{"formula": "trigonal NaLiTa2O4", "sg": "#164", "case": "biaxially strained by -0.8% in the (0001) plane", "xc": "HSE06@PBE", "computed widest gap in the density of states around E_F [eV]": 2.465, "computed energy gap between occupied and unoccupied states [eV]": 2.465}
{"formula": "(11-20) trigonal WAlN2 surface", "sg": "#156", "case": "t_film = 8.9 Å", "xc": "DFT (PBEsol)", "average nearest-neighbor distance ⟨d_NN⟩ [Å]": 1.879, "distance between the top and bottom atomic planes of the slab [Å]": 7.684, "shortest interatomic contact [Å]": 1.818}
{"formula": "rutile CrO2", "sg": "P42/mnm", "case": "neutral Cr vacancy, 24-atom cell", "xc": "DFT (PBE)", "N(E) within ~0.4 eV of E_F [states/eV per atom]": 0.372, "spin polarisation of the electronic states near the Fermi level [%]": 86.79, "total spin magnetic moment of the cell [Bohr magnetons]": 10, "maximum local spin moment [Bohr magnetons]": 1.912}
{"formula": "Fe6PtNi", "sg": "P-6m2", "xc": "DFT (LDA)", "N(E) within ~0.4 eV of E_F [states/eV per atom]": 1.283, "spin polarisation of the electronic states near the Fermi level [%]": -57.39, "maximum local spin moment [Bohr magnetons]": 2.652}
{"formula": "trigonal GeSi3C3Sn", "sg": "#156", "xc": "DFT (r2SCAN)", "a-axis lattice constant [Å]": 3.382, "lattice parameter c [Å]": 11.38}
{"formula": "fcc Ca", "sg": "#225", "xc": "SevenNet-l3i5 (machine-learned potential)", "incompressibility [GPa]": 15, "experimental value": "bulk modulus 17.2 GPa"}
{"formula": "cubic Li6MnCl8", "sg": "#225", "xc": "MACE-MPA-0 (machine-learned potential)", "G_VRH [GPa]": 19.13, "polycrystalline Young's modulus (Hill) [GPa]": 48.37, "single-crystal elastic constant C11 [GPa]": 53.76, "single-crystal elastic constant C12 [GPa]": 24.47, "single-crystal elastic constant C44 [GPa]": 22.87, "maximum phonon frequency at Γ (simulation cell) [cm-1]": 388.4}
{"formula": "monoclinic MnFe2Pd3Ni6", "sg": "#6", "xc": "DFT (PBEsol)", "net magnetization [μB/atom]": 1.19}
{"formula": "(11-20) rhombohedral NiPt surface", "sg": "#166", "case": "t_film = 8.0 Å", "xc": "CHGNet 0.3.0 (machine-learned potential)", "surface energy σ [J/m²]": 1.45}
{"formula": "(11-20) 2H-SiC surface", "sg": "#186", "case": "H-terminated 7.7 Å slab", "xc": "DFT (PBE)", "ionization potential [eV]": 5.15}
{"formula": "monoclinic Bi3SbTe6", "sg": "#6", "xc": "hybrid DFT (HSE06)", "computed direct gap E_g,dir [eV]": 0.588}
{"formula": "hexagonal TaSiC2", "sg": "#186", "case": "N-for-C substitution (N_{C}) (next to 4 Ta), sublattice concentration 1/24", "xc": "PET-OMAD-S (machine-learned potential)", "energy of substitution [eV]": -1.94}
{"formula": "Fe6Ga2C", "sg": "P4/mmm", "case": "Zn substituting for Ga, 25% Zn", "xc": "LAK", "N(E) within ~0.4 eV of E_F [states/eV per atom]": 0.586, "spin polarisation of the electronic states near the Fermi level [%]": -40.39, "total spin magnetic moment of the cell [Bohr magnetons]": 28.87, "maximum local spin moment [Bohr magnetons]": 2.775}
{"formula": "Cs2O", "case": "(11-20)-oriented slab, thickness ≈ 8 Å, K substituted for the outermost Cs", "xc": "HSE06@PBE", "computed energy band gap [eV]": 1.71}
{"formula": "trigonal TiMoC", "sg": "#156", "case": "neutral antisite Mo on the Ti sublattice (Mo_{Ti}), 27-atom supercell", "xc": "DFT (PBEsol)", "N(E) within ~0.4 eV of E_F [states/eV per atom]": 0.549}
{"formula": "(110) tetragonal SrPd2BiP surface", "sg": "#107", "case": "t_film = 6.6 Å", "xc": "DFT (PBEsol)", "N(E) within ~0.2 eV of E_F [states/eV per atom]": 0.399}
{"formula": "L12 NiPt3", "sg": "Pm-3m", "xc": "DFT (PBEsol)", "crystallographic density D_x [g/cc]": 19.14, "average nearest-neighbor distance ⟨d_NN⟩ [Å]": 2.703, "a-axis lattice constant [Å]": 3.823, "mean interatomic distance between nickel and its 12 nearest neighbouring atoms [Å]": 2.703, "mean interatomic distance between platinum and its 12 nearest neighbouring atoms [Å]": 2.703}
{"formula": "orthorhombic TaW3Mo", "sg": "#42", "xc": "DFT (PBEsol)", "N(E) within ~0.2 eV of E_F [states/eV per atom]": 0.423, "G_VRH [GPa]": 130.6, "polycrystalline Young's modulus (Hill) [GPa]": 340.6, "VRH Poisson's ratio": 0.304, "polycrystalline longitudinal sound velocity [km s⁻¹]": 5.184, "S-wave velocity of the polycrystalline material [km s⁻¹]": 2.752}
{"formula": "HfZrTi2N4", "sg": "C2/m", "case": "neutral N vacancy (next to 2 Hf, 3 Ti and 1 Zr), 32-atom cell", "xc": "DFT (r2SCAN)", "N(E) within ~0.4 eV of E_F [states/eV per atom]": 0.394}
{"formula": "Ni3SnO4", "case": "sheet", "xc": "DFT (PBE)", "remark": "doubtful", "N(E) within ~0.4 eV of E_F [states/eV per atom]": 0.569}
{"formula": "monoclinic FePdSi2", "sg": "#4", "xc": "DFT (PBE)", "shortest interatomic contact [Å]": 2.330}
{"formula": "(11-20) rhombohedral Al2CS surface", "sg": "#160", "case": "t_film = 3.5 Å", "xc": "DFT (PBEsol)", "remark": "doubtful: it includes the strain energy of another functional's geometry", "surface energy σ [J/m²]": 0.78}
{"formula": "α-KHF2", "xc": "DFT (LDA)", "computed widest gap in the density of states around E_F [eV]": 7.306, "computed energy gap between occupied and unoccupied states [eV]": 7.306}
{"formula": "Hg2SeTe", "sg": "Pmc21", "xc": "PBE+D3(BJ)", "mean atomic volume [Å³/atom]": 32.7}
{"formula": "Al5P4As", "sg": "I-4", "case": "neutral Al-on-As antisite, 40-atom cell", "xc": "DFT (PBEsol)", "total spin magnetic moment of the cell [Bohr magnetons]": 2, "maximum local spin moment [Bohr magnetons]": 0.196}
{"formula": "wurtzite InN", "sg": "P63mc", "case": "(11-20) surface, 5.3 Å film", "xc": "PBE+D4", "remark": "doubtful: it includes the strain energy of another functional's geometry", "surface energy σ [J/m²]": 1.68}
{"formula": "hexagonal Ga2TeSe", "sg": "#186", "case": "isolated sheet, 3L", "xc": "DFT (LDA)", "remark": "doubtful", "ionization potential [eV]": 5.65}
{"formula": "(11-20) rhombohedral NiFe surface", "sg": "#166", "case": "t_film = 6.2 Å", "xc": "PET-OMat-S (machine-learned potential)", "surface energy σ [J/m²]": 2.34}
{"formula": "(100) orthorhombic HfGeO4 surface", "sg": "#65", "case": "t_film = 12.9 Å", "xc": "DFT (r2SCAN)", "electron affinity (EA) [eV]": 6.49}
{"formula": "Ga4AlPAs4", "sg": "Cm", "case": "(010) surface, 6.0 Å film", "xc": "DFT (PBEsol)", "ionization potential [eV]": 5.16}
{"formula": "FeB-type TiSi", "sg": "Pnma", "case": "(001) surface, 7.4 Å film", "xc": "WC", "work function [eV]": 3.82}
{"formula": "orthorhombic Ca6SiGeO2", "sg": "#44", "xc": "DFT (PBEsol)", "mean interatomic distance between silicon and its 12 nearest neighbouring atoms [Å]": 3.303}